Task: estimate the transition-state theory on r2SCAN+rVV10 result for bis(ethylcyclopentadienyl)ruthenium adsorbed on a full inhibitor layer of diethyl disulfide (bound by Et2S2 → 2 C2H5S*; 2.8 per nm²) on bare TiN(100) (1.78 nm² cell, gas at 10 Pa) (remark: not checked against measurements; its electronic state is in doubt; with estimated vibrations).
Answer: log10 of the equilibrium fractional coverage by the intact molecule, ignoring reactions (250 °C) -8.9

Task: estimate the transition-state theory on rev-vdW-DF2//r2SCAN+rVV10 result for H2 adsorbed on a full inhibitor layer of (dimethylamino)dimethyl(octyl)silane (bound by SiMe2(nOct)(NMe2) + H* → SiC10H23* + C2H7N; 2.7 per nm²) on amorphous Al2O3 with 7.2 OH per nm² (1.11 nm² cell, gas at 10 Pa) (remark: r2SCAN+rVV10 missed its lab check on layers' densities and losses; includes a surface proton's move; one patch of a glass that a learned potential made; the slab has a lower form).
Answer: log10 of the equilibrium fractional coverage by the intact molecule, ignoring reactions (250 °C) -8.7

Task: estimate the transition-state theory on rev-vdW-DF2//r2SCAN+rVV10 result for tricarbonyl(trimethylenemethane)ruthenium adsorbed on a full inhibitor layer of butylphosphonic acid (bound by BuPO3H2 → PC4H10O3* + H*; 2.8 per nm²) on wurtzite CoO(0001) with 5.7 bridging OH per nm² (a model of native cobalt oxide) (1.40 nm² cell, gas at 10 Pa) (remark: not checked against measurements; this method nearly closes the oxide's gap; with estimated vibrations).
Answer: log10 of the equilibrium fractional coverage by the intact molecule, ignoring reactions (250 °C) -9.5

Q: What does transition-state theory on optB88-vdW//r2SCAN+rVV10 give for tetrakis(dimethylamido)hafnium adsorbed on a full inhibitor layer of 1-hexyne (bound by BuCCH + OH* → C6H9* + H2O; 5.0 per nm²) on amorphous HfO2 with 6.7 OH per nm² (1.19 nm² cell, gas at 10 Pa) (remark: not checked against measurements; one patch of a glass that a learned potential made; with estimated vibrations)?
A: The log10 of the equilibrium fractional coverage by the intact molecule, ignoring reactions (250 °C) is -5.8.

Q: What does transition-state theory on r2SCAN+rVV10 give for tricarbonyl(trimethylenemethane)ruthenium adsorbed on a full inhibitor layer of aniline (bound by aniline → C6H6N* + ½ H2; 4.0 per nm²) on Ru(0001), with a quarter layer of O in hcp hollows (2×2) (1.76 nm² cell, gas at 10 Pa) (remark: not checked against measurements; with estimated vibrations)?
A: The log10 of the equilibrium fractional coverage by the intact molecule, ignoring reactions (250 °C) is -9.3.

Task: estimate the transition-state theory on r2SCAN+rVV10 result for MoO2Br2 adsorbed on a full inhibitor layer of bis(dimethylamino)dimethylsilane (bound by SiMe2(NMe2)2 → SiC4H12N* + C2H6N*; 1.3 per nm²) on clean W(110) surface (1.48 nm² cell, gas at 10 Pa) (remark: not checked against measurements; with estimated vibrations).
Answer: log10 of the equilibrium fractional coverage by the intact molecule, ignoring reactions (400 °C) -4.5

Q: What does transition-state theory on r2SCAN+rVV10 give for Co(CO)3(NO) adsorbed on a full inhibitor layer of (dimethylamino)trimethylsilane (bound by SiMe3(NMe2) + H* → SiC3H9* + C2H7N; 0.7 per nm²) on methylated amorphous SiO2 with 2.8 × 10¹⁴ Si-CH3/cm² and 1.4 × 10¹⁴ OH/cm² (SiOCH model) (1.45 nm² cell, gas at 10 Pa) (remark: not checked against measurements; one patch of a glass that a learned potential made; the slab may have a lower form; with estimated vibrations)?
A: The log10 of the equilibrium fractional coverage by the intact molecule, ignoring reactions (250 °C) is -8.3.

Q: What does transition-state theory on optB88-vdW//r2SCAN+rVV10 give for bis(ethylcyclopentadienyl)ruthenium adsorbed on a full inhibitor layer of (dimethylamino)trimethylsilane (bound by SiMe3(NMe2) → SiC5H14N* + ½ H2; 2.0 per nm²) on bare Cu(100) (1.01 nm² cell, gas at 10 Pa) (remark: not checked against measurements; crowded by its periodic images; with estimated vibrations)?
A: The log10 of the equilibrium fractional coverage by the intact molecule, ignoring reactions (250 °C) is -5.1.